AlN, Ti atom occupying an Al lattice site complexed with a Zr atom occupying an Al lattice site, charge 0, spin 1, about Cs symmetry, nucleus: N with 3 Al at 1.88 to 1.92 Å, 1 Ti at 2.04 Å and 1 Zr at 2.70 Å, 2.04 Å from the atom with the most spin by HSE06 (remark: the ground state is unsure) -> isotropic ¹⁴N hyperfine coupling a -2.23 MHz, axial ¹⁴N hyperfine coupling b (A∥ = a + 2b) -0.60 MHz, quadrupole coupling eQVzz/h of ¹⁴N -0.87 MHz, field-gradient asymmetry η 0.73, net spin on the atom (in its Voronoi cell) 0.057 electrons, net s spin on the atom (in its PAW sphere) -0.002 electrons
third transition state for Si–Ge bond cleavage in SiH2(GeH3)-GeH3 (SiGe cluster model) by HF in water, 4 further explicit waters, etchant at 1 mol/L, associative path; at this point: H transfer by ωB97M-V/SMD//B3LYP-D4 -> Si-Ge Wiberg bond order (bond to the leaving group) 0.05, intrinsic atomic orbital charge on the central Si 0.89 e, intrinsic atomic orbital charge on the leaving Ge -0.13 e
the gas-phase dissociative electron attachment e⁻ + Ni(dmae)2 → Ni(dmae)⁻ + dmae, dmae: 2-dimethylaminoethoxo by B2GP-PLYP-D3(BJ)//ωB97X-D3(BJ) (remark: not checked against measurements; a ground state's spin is unsure; an electronic state is unsure) -> thermochemical threshold energy at 0 K 4.81 eV
HfO2 (Pca21), N on O's site next to N on O's site, charge +3, spin 1/2, on the O site with 3 Hf at a mean 2.10 Å and the O site with 4 Hf at a mean 2.18 Å, about C1 symmetry, nucleus: Hf with 5 O at 1.96 to 2.16 Å and 2 N at 2.24 to 2.40 Å, 2.4 Å from the atom with the most spin by r2SCAN on HSE06 geometries (remark: the electron may be partly the host's own) -> net spin on the atom (in its Voronoi cell) 0.053 electrons